Task: estimate the DFT-r2SCAN result for rhombohedral Pb$_{3}$CdTe$_{4}$ in R-3m.
Answer: formation energy -0.48 eV per atom

Q: What does r2SCAN+rVV10 give for the neutral Fe vacancy (site 3 of 4) in rhombohedral Fe$_{7}$Co in R-3m (calculated in a cell of 32 atoms)?
A: The density of states within about 0.4 eV of the Fermi level is 0.607 states/eV per atom, the spin polarisation near the Fermi level is -54.91 %, the net spin moment of the cell is 79.1 μB and the largest spin moment on one atom is 2.987 μB.

Task: estimate the HSEsol result for a (001) film of TiTa$_{2}$W$_{8}$ (film thickness ~14 Å, plane indexed on the ordered lattice, Nb replacing the outermost W atoms).
Answer: density of states within about 0.2 eV of the Fermi level 0.553 states/eV per atom

Q: What does DFT-PBEsol give for orthorhombic GaO in Immm?
A: The volume is 13.4 Å³ per atom.

Task: estimate the SevenNet-0 (machine-learned potential) result for substitutional Ir on the Ru site in cubic RuNi$_{7}$ in Fm-3m (1 of 4 replaced).
Answer: substitution energy -0.23 eV

Q: What does HISS give for a (110) film of TiPt (~8 Å thick, outermost Pt replaced by Ni)?
A: The density of states within about 0.2 eV of the Fermi level is 0.403 states/eV per atom.

Task: estimate the DFT-PBEsol result for substitutional B on the Si site in high-pressure clinoenstatite (MgSiO$_{3}$) (1 of 8 replaced).
Answer: substitution energy 3.72 eV

Q: What does DFT-HSE06 give for Cd substituting for Ru in RuO2 in P42/mnm (6.25% Cd)?
A: The density of states within about 0.4 eV of the Fermi level is 0.280 states/eV per atom.